{"compound": "N2 molecule at an interstitial site in amorphous InGaZnO with an In:Ga:Zn ratio of 3:1:2", "system": "void-adjacent site where it sits as molecular N2 in charge state 0, one N bonded to In at 2.56 Å and the other to no metal, E_F at the CBM, relative to N2 gas", "method": "HISS", "remark": "a learned potential made the glass; not checked against measurements; without dispersion; one site in one model", "formation energy of the defect in the 0 charge state [eV]": 1.32}
{"compound": "gas-phase reaction MoEt6 + NH3 → MoEt5(NH2) + C2H6", "method": "ωB97M-V//PBE0-D3(BJ)", "remark": "not checked against measurements; the barrier from the reactants' complex may be much higher", "one-step activation enthalpy at 298 K relative to the separated reactants [kJ/mol]": 95.4, "one-step free-energy barrier at T = 298 K and p = 1 bar, measured from the isolated reactants [kJ/mol]": 142, "one-step free-energy barrier at T = 500 K and p = 1 bar, measured from the isolated reactants [kJ/mol]": 172, "one-step free-energy barrier at T = 700 K and p = 1 bar, measured from the isolated reactants [kJ/mol]": 202}